Simulation summary

When a neutral Po antisite on the Cd site (PoCd) in CdPo in F-43m, cubic (in the cadmium-rich limit, using a cell of 32 atoms) is calculated with r2SCAN, the formation energy is 3.6 eV.
We ran r2SCAN+D3(BJ) on a 2D slab of ZrSnTe4 in P2/m, monoclinic (1-layer-thick film) and found that its cleavage energy is 0.3 J/m2.
We ran r2SCAN on Cd2Hg4S3Se3 in Cm, monoclinic and found that its lattice constant a is 18.54 Å, its lattice constant b is 4.278 Å, its lattice constant c is 8.554 Å and its β of the conventional cell is 103.3 °.
When the (101) surface of Ag2Cu7 in I4/mmm (10.9 Å film) is calculated with vdW-DF3-opt1 (remark: doubtful: it includes the strain energy of another functional's geometry), the surface energy is 1.6 J/m2.
We ran BEEF-vdW on Ni substituting for Co (NiCo) (site 3 of 3) in Mn2Fe9Co5 in P4/mmm, tetragonal (1 in every 10 substituted) (remark: doubtful: it includes the strain energy of another functional's geometry) and found that its substitution energy is 0.4 eV.
We ran PBEsol on FeCo3Ga2 in P4/mmm, tetragonal and found that its lattice constant a is 2.840 Å, its lattice constant c is 8.439 Å, its density is 9.079 g/cm³, its mean distance to the nearest neighbour is 2.443 Å and its shortest distance between two atoms is 2.419 Å.
We ran PBEsol on α-V2O5 in Pmmn, orthorhombic and found that its computed widest gap near the Fermi level is 1.819 eV and its computed gap between filled and empty levels is 1.819 eV. Experiment gives V2O5 (Pmmn) a band gap of 2.2 eV (indirect).
When the (110) HfZr3NbN5 surface in I4mm, tetragonal (slab thickness = 4.5 Å) is calculated with PBEsol, the density of states within about 0.2 eV of the Fermi level is 0.475 states/eV per atom.